With RPBE//r²SCAN+rVV10, we obtain for the reaction O-HfCl3* + H2O2 → O-HfCl2(OOH)* + HCl (co-reactant's ligand exchange; following O-H* + HfCl4 → O-HfCl3* + HCl; the grafted Hf is bonded to one O and one OH of the surface) on α-cristobalite SiO2(101) surface with a single-silanol density of 4.9 nm⁻² (1.63 nm² cell) (remark: not checked against measurements) an adsorption energy before reaction (negative if bound) of -0.25 eV, a reaction energy (from the separated reactants to the separated products) of 0.14 eV, a reaction energy (from the separated reactants to the separated products, at the best site found) of 0.12 eV, a reaction energy (from the separated reactants to the adsorbed products, before desorption) of 0.32 eV and a desorption energy of the gaseous product of -0.18 eV. With r²SCAN+rVV10, we obtain for the etch step Cl2(g) → Cl (on a further Si) + Cl (on a further Si), with the surface's Si-Si parted (the first reaction of Cl2 near the C-Si back bond of (*Si)2CCl2; once the site has reacted with 1 Cl2; C in place of the reacting Si atom) on Si(100)-(2×1):Cl with one Cl per dimer atom (1.18 nm² cell) (remark: not checked against measurements; includes the strain of a crowded layer) an adsorption energy before reaction (negative if bound) of -0.22 eV and a reaction energy (from the separated reactants to the product) of -1.68 eV.